Calculated properties

We ran revPBE on antimony-site tin (SnSb) (site 3 of 6) in monoclinic Ga7AsSb6 [Cm, monoclinic] (1 in 18) (remark: doubtful: it includes the strain energy of another functional's geometry) and found that its energy of substitution is 0.8 eV. We ran MACE-MPA-0 (machine-learned potential) on manganese-site hafnium (HfMn) in hexagonal MnB2 (manganese diboride) [P6/mmm, hexagonal] (1 in 8) and found that its energy of substitution is -0.9 eV. We ran PET-OMat-S+D3(BJ) (machine-learned potential) on nitrogen-site sulfur (SN) in orthorhombic AgNO2 (silver nitrite) [Imm2, orthorhombic] (1 in 8) and found that its energy of substitution is -1.3 eV. We ran PET-MAD-S 1.6 (machine-learned potential) on carbon-site phosphorus (PC) in monoclinic NbTaC [C2/m, monoclinic] (under +1.5% of biaxial strain in the (11-20) plane, 1 in 8) and found that its energy of substitution is 1.0 eV. We ran PET-OMAD-S+D3(BJ) (machine-learned potential) on arsenic-site carbon (CAs) (next to 1 B) in rhombohedral AlBAs2 [R3m, rhombohedral] (1 in 14) and found that its energy of substitution is -0.2 eV. When sulfur-site bromine (BrS) in orthorhombic ordered ZnS0.5Se0.5 [Pmn21, orthorhombic] (1 in 8) is calculated with GGA-PBE (remark: doubtful: it includes the strain energy of another functional's geometry), the energy of substitution is 1.7 eV. We ran LDA on carbon-site boron (BC) (site 4 of 4) in trigonal ordered Sn0.25Si1.25Ge0.5C [P3m1, trigonal] (1 in 12) (remark: doubtful: it includes the strain energy of another functional's geometry) and found that its energy of substitution is -0.6 eV. We ran MACE-MPA-0 (machine-learned potential) on copper-site cobalt (CoCu) in tetragonal Cu2LaSi2 [I4/mmm, tetragonal] (1 in 10) and found that its energy of substitution is -0.1 eV. When aluminum-site cadmium (CdAl) (site 2 of 2) in monoclinic ordered In0.6Al0.4P0.2As0.8 [Cm, monoclinic] (1 in 6) is calculated with LDA (remark: doubtful: it includes the strain energy of another functional's geometry), the energy of substitution is 1.2 eV. When aluminum-site gallium (GaAl) (site 2 of 4) in orthorhombic ordered In0.2Al0.8As0.8Sb0.2 [Imm2, orthorhombic] (1 in 12) is calculated with LDA, the energy of substitution is 0.2 eV. When phosphorus-site tellurium (TeP) in GaP (gallium phosphide) (1 in 27) is calculated with r²SCAN, the energy of substitution is 1.8 eV. When aluminum-site cadmium (CdAl) in tetragonal Al2CuCo [P4/mmm, tetragonal] (1 in 16) is calculated with PET-OMat-S (machine-learned potential), the energy of substitution is 1.6 eV.